DFT results

Crystal	System	Functional	Remark	Result
O vacancy near the interface of SiO$_2$ deposited on the polar faces of GaN	4.8 Å into the amorphous SiO2 from interface 2, the N face, (000-1), of GaN against SiO2, at a site bonded to 2 Si	TASK	one site in one model; a nearby site is lower; a lower state of another sort isn't counted; the same calculation in HSE06 missed its lab check	E(+2/0) − E$_V$, with E$_V$ of GaN 0.80 eV
one Bi atom on free-standing monolayer 1H-WS2 with one S vacancy in the upper face	-	r2SCAN+rVV10	this method missed its lab check	E$_b$ at the lowest-energy site, relative to the free atom (positive = bound) 2.62 eV; energy of the transition state for crossing the sheet, with the free atom as zero 6.85 eV; most favorable site energy measured from bulk bismuth -0.07 eV; transition-state energy for passing through the sheet, relative to bulk Bi 9.40 eV; ΔE at the most stable site, relative to an adatom on the defect-free sheet -2.34 eV; energy of the penetration transition state referenced to the adatom on the pristine sheet 7.13 eV
gas-phase dissociation GeCl(OEt)⁺ → GeCl⁺ + OEt	-	ωB97M-V//ωB97X-D3(BJ)	not checked against measurements; a structure keeps a stray imaginary mode	dissociation energy at 0 K 1.62 eV
H interstitial close to the Si(001)/Si$_3$N$_4$ interface	0.3 Å into the Si from interface 2, bonded to 1 N at charge +1, bonded to 1 N at charge -1	r2SCAN meta-GGA	one site in one model; the H stays a proton, with its electrons on the stack's own atoms; the same calculation in HSE06 missed its lab check	Hubbard U of the defect level, U_eff, with q = 0 as the middle charge state 0.41 eV